First-principles data

Task: estimate the DD-PBE0 result for FrInS₂ (space group #15).
Answer: computed electronic band gap 4.2 eV

Q: What does DFT-PBEsol give for Sc2O2S (space group P63/mmc)?
A: The computed electronic band gap is 1.9 eV.

Q: What does DFT-r2SCAN give for CsHgInCl₆ (space group #149)?
A: The computed electronic band gap is 3.4 eV.

Q: What does DFT (LDA) give for HfZrVN2 (space group R3m)?
A: The computed electronic band gap is 0.0 eV.

Q: What does DFT-HSE06 give for Au₃Al (space group #194)?
A: The computed electronic band gap is 0.0 eV.

Task: estimate the DSH result for ZnN6 (space group C2) (-2.4% biaxial strain in the (001) plane).
Answer: computed electronic band gap 6.6 eV

Task: estimate the revM06 result for ordered KSe₀.₅S₀.₅ (space group #186) (+3% (0001) biaxial strain).
Answer: computed electronic band gap 3.9 eV

Q: What does rVV10 give for TaOI3 (space group C2/m)?
A: The computed electronic band gap is 0.9 eV.

Q: What does DFT-r2SCAN give for NiAg₅ (space group #65) (-0.75% (001) biaxial strain)?
A: The computed electronic band gap is 0.0 eV.

Task: estimate the DFT-HSE06 result for GaInNAs (space group #31) (ε_biax = -3% in the (001) plane, all other strains zero).
Answer: computed electronic band gap 0.0 eV

Task: estimate the DFT-HSE06 result for TaRuAs (space group #216) (keeping the VRuAs lattice).
Answer: computed electronic band gap 1.2 eV

Task: estimate the DFT-HSE06 result for MoNiRu (space group #187) (keeping the MoNiCu lattice).
Answer: computed electronic band gap 0.0 eV